Crystal	Space group	Case	Functional	Remark	Result
MnAl	Pm-3m	(110) surface, 18.5 Å film	HSE06	-	work function Φ 4.23 eV
Sc₄RuZnGa₂	No. 166	-	r2SCAN+D3(BJ)-ATM	-	near-Fermi-level density of states (DOS, window half-width ≈ 0.4 eV) 0.434 states/eV per atom
PbCO₂Cl	No. 12	iodine atom occupying a chlorine lattice site, 1 out of 8	MACE-MPA-0 (machine-learned potential)	-	substitutional energy 0.89 eV
Ta7WC4	Pm	-	HSE06	-	near-Fermi-level density of states (DOS, window half-width ≈ 0.4 eV) 0.258 states/eV per atom
SiGe	No. 59	gallium atom occupying a silicon lattice site, 1 out of 16	r2SCAN	-	unit-cell edge length a 3.897 Å; lattice constant b 6.488 Å; c-axis length 6.787 Å; ⟨d⟩ from the doped site to its 4 NNs 2.407 Å; volumetric strain based on volume per atom 0.388 %
Ga₇AlTeSe₇	No. 156	neutral tellurium-on-selenium antisite defect (site 7 of 7), relative to the pure elements, supercell of 48 atoms	rVV10	-	defect formation enthalpy ΔH_f 0.53 eV
CuIrS₂(100) surface	No. 10	d_slab = 11.8 Å	MVS	-	conduction band minimum below the vacuum level 2.82 eV
iridium tetrafluoride	No. 43	-	PBEsol	-	average volume per atom 13.1 Å^3/atom
Sr2Pd4P3	I-4m2	-	PET-OMat-S (machine-learned potential)	-	average volume per atom 19.3 Å^3/atom
PtPd₆Au₂	No. 12	-	PBEsol	-	near-Fermi-level density of states (DOS, window half-width ≈ 0.2 eV) 1.544 states/eV per atom; G_H 53.51 GPa; Hill-averaged Young's modulus 147.8 GPa; Poisson's ratio (Voigt–Reuss–Hill average) 0.381; v_L (polycrystal) 4.306 km s⁻¹; speed of sound (shear waves, polycrystal) 1.889 km s⁻¹
SrIrRhO₆	No. 149	-	LDA	-	total magnetic moment per atom 0.00 μ_B/atom
gallium	-	slab cut parallel to the (010) plane, ~12 Å thick, outermost Ga replaced by In	PBEsol	doubtful	work function Φ 3.98 eV